First-principles data

As2 Au2 Ca1 Sr1 in Pnnm by r²SCAN with spin-orbit coupling -> E_inv (r2SCAN, negative for inverted bands) -0.84 eV
As1 Pd1 Sc1 in Pnma by r²SCAN with spin-orbit coupling -> E_inv (r2SCAN, negative for inverted bands) -0.86 eV
Bi1 Sb1 in C2/m by r²SCAN with spin-orbit coupling -> E_inv (r2SCAN, negative for inverted bands) -0.56 eV
Mg1 Na2 Pb1 in P4/nmm by r²SCAN with spin-orbit coupling -> E_inv (r2SCAN, negative for inverted bands) -0.59 eV
SrSn6 in R-3m by r²SCAN with spin-orbit coupling -> E_inv (r2SCAN, negative for inverted bands) -0.01 eV
Bi1 In1 Te2 in R3̄m by r²SCAN with spin-orbit coupling -> E_inv (r2SCAN, negative for inverted bands) 0.59 eV